First-principles data

With transition-state theory on HSE06-D3(BJ)//r2SCAN+rVV10, we obtain for the reaction [C2H3O2]* + MoCl5 → Cl* + [C2H3O2]MoCl4* at a full inhibitor layer of acetic acid (bound by AcOH + OH* → C2H3O2* + H2O; 4.1 per nm²) on amorphous MoO3 slab with a surface OH density of 4.1 per nm², modeling the native oxide on molybdenum (surface cell area 1.46 nm², p = 10 Pa) (remark: not checked against measurements; a structure isn't fully relaxed; from a constrained structure, not a true saddle; one patch of a glass that a learned potential made; the product can fall back, so it assumes a further step that takes 1 s; the reference layer relaxed to a lower form; with estimated vibrations) a log10 of the site-normalized net reaction rate in s⁻¹ at 250 °C, with competing channels neglected of -5.5, a log10 of the site-normalized net reaction rate in s⁻¹ at 400 °C, with competing channels neglected of -7.3 and a log10 of the site-normalized net reaction rate in s⁻¹ at 550 °C, with competing channels neglected of -8.4.
With transition-state theory on optB88-vdW//r2SCAN+rVV10, we obtain for the reaction HfCl4 → HfCl3* + Cl* at a full inhibitor layer of benzoic acid (bound by PhCOOH → C7H5O2* + ½ H2; 2.0 per nm²) on clean W(110) surface (surface cell area 1.48 nm², p = 10 Pa) (remark: not checked against measurements; from a constrained structure, not a true saddle; no saddle was found; the inhibitors move aside, over an unknown barrier; the product can fall back, so it assumes a further step that takes 1 s; with estimated vibrations) a log10 of the site-normalized net reaction rate in s⁻¹ at 150 °C, with competing channels neglected of -4.7, a log10 of the site-normalized net reaction rate in s⁻¹ at 250 °C, with competing channels neglected of -6.4 and a log10 of the site-normalized net reaction rate in s⁻¹ at 350 °C, with competing channels neglected of -7.6.
With transition-state theory on optB88-vdW//r2SCAN+rVV10, we obtain for the reaction HfCp(NMe2)3 → Hf(C5H5)(NMe2)2* + NMe2* (HfCp(NMe2)3 = (cyclopentadienyl)tris(dimethylamido)hafnium) at a full inhibitor layer of (dimethylamino)dimethyl(octyl)silane (bound by SiMe2(nOct)(NMe2) → SiC12H28N* + ½ H2; 1.9 per nm²), less one molecule per cell, on clean Ru(0001) surface (surface cell area 1.57 nm², p = 10 Pa) (remark: not checked against measurements; the inhibitors move aside, over an unknown barrier; the product can fall back, so it assumes a further step that takes 1 s; the reference layer relaxed to a lower form; with estimated vibrations) a log10 of the site-normalized net reaction rate in s⁻¹ at 150 °C, with competing channels neglected of -20.8, a log10 of the site-normalized net reaction rate in s⁻¹ at 250 °C, with competing channels neglected of -19.7 and a log10 of the site-normalized net reaction rate in s⁻¹ at 350 °C, with competing channels neglected of -19.8.
Calculations on the reaction [CH3O]* + Mo(CO)6 → [CH3O]Mo(CO)5* + CO at a full inhibitor layer of trimethoxy(propyl)silane (bound by Si(nPr)(OMe)3 → SiC5H13O2* + CH3O*; 1.7 per nm²), less one molecule per cell, on pristine TiN(100) (surface cell area 1.78 nm², p = 10 Pa) with transition-state theory on r2SCAN+rVV10 (remark: not checked against measurements; an upper limit; other bonds change too; with estimated vibrations) yield a log10 of the site-normalized net reaction rate in s⁻¹ at 150 °C, with competing channels neglected of 4.2, a log10 of the site-normalized net reaction rate in s⁻¹ at 250 °C, with competing channels neglected of 4.2 and a log10 of the site-normalized net reaction rate in s⁻¹ at 350 °C, with competing channels neglected of 4.1.
With transition-state theory on r2SCAN+rVV10, we obtain for the reaction MoCl5 → MoCl4* + Cl* at a full inhibitor layer of trimethoxy(propyl)silane (bound by Si(nPr)(OMe)3 + H* → SiC5H13O2* + CH4O; 2.5 per nm²) on amorphous HfO2 with 6.7 OH per nm² (1.19 nm² cell, gas at 10 Pa) (remark: not checked against measurements; a product has no bond to the surface, and might desorb; a surface atom is drawn up, over an unknown barrier; from a constrained structure, not a true saddle; one patch of a glass that a learned potential made; with estimated vibrations) a log10 of the site-normalized net reaction rate in s⁻¹ at 250 °C, with competing channels neglected of -9.2, a log10 of the site-normalized net reaction rate in s⁻¹ at 400 °C, with competing channels neglected of -7.6 and a log10 of the site-normalized net reaction rate in s⁻¹ at 550 °C, with competing channels neglected of -6.6.
Calculations on the reaction O-H* + HfCl4 → O-HfCl3* + HCl at a full inhibitor layer of trimethoxy(propyl)silane (bound by Si(nPr)(OMe)3 + H* → SiC5H13O2* + CH4O; 2.0 per nm²) on amorphous WO3 with 4.1 OH per nm² (a model of tungsten's native oxide) (1.46 nm² cell, gas at 10 Pa) with transition-state theory on rev-vdW-DF2//r2SCAN+rVV10 (remark: not checked against measurements; a higher saddle may lie on the way; an unconfirmed saddle; one patch of a glass that a learned potential made; with estimated vibrations) yield a log10 of the site-normalized net reaction rate in s⁻¹ at 150 °C, with competing channels neglected of -8.7, a log10 of the site-normalized net reaction rate in s⁻¹ at 250 °C, with competing channels neglected of -7.2 and a log10 of the site-normalized net reaction rate in s⁻¹ at 350 °C, with competing channels neglected of -6.1.
Calculations on the reaction CoCp(CO)2 → Co(CO)2* + C5H5* (CoCp(CO)2 = dicarbonyl(cyclopentadienyl)cobalt) at a full inhibitor layer of butanethiol (bound by BuSH → C4H9S* + ½ H2; 6.1 per nm²) on clean Cu(111) surface (surface cell area 1.48 nm², p = 10 Pa) with transition-state theory on optB88-vdW//r2SCAN+rVV10 (remark: not checked against measurements; a structure isn't fully relaxed; from a constrained structure, not a true saddle; the final products' energy is unknown; the inhibitors move aside, over an unknown barrier; with estimated vibrations) yield a log10 of the site-normalized net reaction rate in s⁻¹ at 150 °C, with competing channels neglected of -74.4, a log10 of the site-normalized net reaction rate in s⁻¹ at 250 °C, with competing channels neglected of -60.3 and a log10 of the site-normalized net reaction rate in s⁻¹ at 350 °C, with competing channels neglected of -50.7.
Calculations on the reaction PH2(tBu) → PH2* + tBu* (PH2(tBu) = (tert-butyl)phosphine) on bare Ge(100), with buckled dimers (p(2×2)) (1.28 nm² cell, gas at 10 Pa) with transition-state theory on HSE06-D3(BJ)//r2SCAN+rVV10 (remark: r2SCAN+rVV10 missed its lab check on sticking probabilities; a higher saddle may lie on the way; a lower path may exist; a structure isn't fully relaxed; an approximate top, which may be no true saddle; the product may have a lower form; with estimated vibrations) yield a log10 of the site-normalized net reaction rate in s⁻¹ at 150 °C, with competing channels neglected of -12.9, a log10 of the site-normalized net reaction rate in s⁻¹ at 250 °C, with competing channels neglected of -8.0, a log10 of the site-normalized net reaction rate in s⁻¹ at 350 °C, with competing channels neglected of -5.0 and a log10 of the site-normalized net reaction rate in s⁻¹ at 450 °C, with competing channels neglected of -4.0.
With transition-state theory on rev-vdW-DF2//r2SCAN+rVV10, we obtain for the reaction [C2H4O]H* + MoO2Cl2 → [C2H4O]MoO2Cl* + HCl at a full inhibitor layer of ethanol (bound by EtOH → C2H5O* + ½ H2; 4.2 per nm²) on bare Pt(111) (1.67 nm² cell, gas at 10 Pa) (remark: not checked against measurements; an unconfirmed saddle; the reference layer relaxed to a lower form; the separated products may be too high; with estimated vibrations) a log10 of the site-normalized net reaction rate in s⁻¹ at 550 °C, with competing channels neglected of -0.8.
Calculations on the reaction [C5H7O2]* + Ru(tmm)(CO)3 → [C5H7O2]Ru(tmm)(CO)2* + CO (Ru(tmm)(CO)3 = tricarbonyl(trimethylenemethane)ruthenium) at a full inhibitor layer of acetylacetone (enol) (bound by Hacac → C5H7O2* + ½ H2; 3.3 per nm²), less one molecule per cell, on clean Mo(110) surface (surface cell area 1.54 nm², p = 10 Pa) with transition-state theory on optB88-vdW//r2SCAN+rVV10 (remark: not checked against measurements; from a constrained structure, not a true saddle; the constraint may raise the top; with estimated vibrations) yield a log10 of the site-normalized net reaction rate in s⁻¹ at 150 °C, with competing channels neglected of -10.3, a log10 of the site-normalized net reaction rate in s⁻¹ at 250 °C, with competing channels neglected of -8.9 and a log10 of the site-normalized net reaction rate in s⁻¹ at 350 °C, with competing channels neglected of -7.9.
Calculations on the reaction N-H* + Ru(tmm)(CO)3 → N-Ru(CO)3(tmm·H)* (Ru(tmm)(CO)3 = tricarbonyl(trimethylenemethane)ruthenium) on NH2/H-terminated Si(100)-(2×1) (one of each per dimer, all NH2 on the same side of the dimer row) (surface cell area 1.18 nm², p = 10 Pa) with transition-state theory on HSE06-D3(BJ)//r2SCAN+rVV10 (remark: r2SCAN+rVV10 missed its lab check on sticking probabilities; the product can fall back, so it assumes a further step that takes 1 s; the saddle may be that of another motion; with estimated vibrations) yield a log10 of the site-normalized net reaction rate in s⁻¹ at 150 °C, with competing channels neglected of -14.3, a log10 of the site-normalized net reaction rate in s⁻¹ at 250 °C, with competing channels neglected of -14.3, a log10 of the site-normalized net reaction rate in s⁻¹ at 350 °C, with competing channels neglected of -14.3 and a log10 of the site-normalized net reaction rate in s⁻¹ at 450 °C, with competing channels neglected of -14.3.
Calculations on the reaction Si-H* + HfCp(NMe2)3 → Si-NMe2* + HfH(C5H5)(NMe2)2 (HfCp(NMe2)3 = (cyclopentadienyl)tris(dimethylamido)hafnium) on Si0.5Ge0.5(100)-(2×1), with one H on each dimer atom (1.22 nm² cell, gas at 10 Pa) with transition-state theory on HSE06-D3(BJ)//r2SCAN+rVV10 (remark: r2SCAN+rVV10 missed its lab check on sticking probabilities; one random arrangement of the alloy; with estimated vibrations) yield a log10 of the site-normalized net reaction rate in s⁻¹ at 150 °C, with competing channels neglected of -5.3, a log10 of the site-normalized net reaction rate in s⁻¹ at 250 °C, with competing channels neglected of -4.8, a log10 of the site-normalized net reaction rate in s⁻¹ at 350 °C, with competing channels neglected of -4.4 and a log10 of the site-normalized net reaction rate in s⁻¹ at 450 °C, with competing channels neglected of -4.1.
With transition-state theory on r2SCAN+rVV10, we obtain for the reaction Si-H* + MoCl5 → Si-MoCl4* + HCl on β-Si3N4(0001) with Si-H and NH surface densities of 6.0 and 6.0 nm⁻² (surface cell area 1.50 nm², p = 10 Pa) (remark: this method missed its lab check on sticking probabilities; an approximate top, which may be no true saddle; includes a rearrangement of the surface; the adsorbed molecule has a nearly broken bond) a log10 of the site-normalized net reaction rate in s⁻¹ at 150 °C, with competing channels neglected of -7.3, a log10 of the site-normalized net reaction rate in s⁻¹ at 250 °C, with competing channels neglected of -6.0, a log10 of the site-normalized net reaction rate in s⁻¹ at 350 °C, with competing channels neglected of -5.1 and a log10 of the site-normalized net reaction rate in s⁻¹ at 450 °C, with competing channels neglected of -4.4.
Calculations on the reaction O-H* + Ru(PhEt)(Et-chd) → O-Ru(Et-chd)(PhEt·H)* (Ru(PhEt)(Et-chd) = (1-ethyl-1,4-cyclohexadiene)(ethylbenzene)ruthenium) on amorphous Si2N2O (1.7 NH2/nm², 3.4 OH/nm², 3.4 NH/nm²) (surface cell area 1.18 nm², p = 10 Pa) with transition-state theory on HSE06-D3(BJ)//r2SCAN+rVV10 (remark: r2SCAN+rVV10 missed its lab check on sticking probabilities; a higher saddle may lie on the way; a lower path may exist; an unconfirmed saddle; crowded by its periodic images; from a constrained structure, not a true saddle; its edge-sharing tetrahedra may be unusually reactive; one patch of a glass that a learned potential made; the product can fall back, so it assumes a further step that takes 1 s; the slab has a lower form; with estimated vibrations) yield a log10 of the site-normalized net reaction rate in s⁻¹ at 150 °C, with competing channels neglected of -19.3, a log10 of the site-normalized net reaction rate in s⁻¹ at 250 °C, with competing channels neglected of -18.7, a log10 of the site-normalized net reaction rate in s⁻¹ at 350 °C, with competing channels neglected of -18.3 and a log10 of the site-normalized net reaction rate in s⁻¹ at 450 °C, with competing channels neglected of -18.0.
With transition-state theory on rev-vdW-DF2//r2SCAN+rVV10, we obtain for the reaction Ta(NMe2)5 → Ta(NMe2)4* + NMe2* (Ta(NMe2)5 = pentakis(dimethylamido)tantalum) at a full inhibitor layer of bis(dimethylamino)dimethylsilane (bound by SiMe2(NMe2)2 → SiC4H12N* + C2H6N*; 1.3 per nm²), less one molecule per cell, on bare c-TaN(100) (distorted) (surface cell area 1.54 nm², p = 10 Pa) (remark: not checked against measurements; from a constrained structure, not a true saddle; its electronic state is in doubt; the ideal slab's distortion is peculiar to this cell; the product can fall back, so it assumes a further step that takes 1 s; with estimated vibrations) a log10 of the site-normalized net reaction rate in s⁻¹ at 150 °C, with competing channels neglected of -1.1, a log10 of the site-normalized net reaction rate in s⁻¹ at 250 °C, with competing channels neglected of -4.2 and a log10 of the site-normalized net reaction rate in s⁻¹ at 350 °C, with competing channels neglected of -6.3.
Calculations on the reaction Si-H* + Hf(MeCp)2Me(OMe) → Si-OMe* + HfH(MeCp)2Me (Hf(MeCp)2Me(OMe) = methoxo(methyl)bis(methylcyclopentadienyl)hafnium) on Si-H-terminated α-cristobalite SiO2(101) (4.9 groups/nm²) (surface cell area 1.63 nm², p = 10 Pa) with transition-state theory on optB88-vdW//r2SCAN+rVV10 (remark: r2SCAN+rVV10 missed its lab check on sticking probabilities; a lower path may exist) yield a log10 of the site-normalized net reaction rate in s⁻¹ at 150 °C, with competing channels neglected of -9.9, a log10 of the site-normalized net reaction rate in s⁻¹ at 250 °C, with competing channels neglected of -8.9, a log10 of the site-normalized net reaction rate in s⁻¹ at 350 °C, with competing channels neglected of -8.1 and a log10 of the site-normalized net reaction rate in s⁻¹ at 450 °C, with competing channels neglected of -7.6.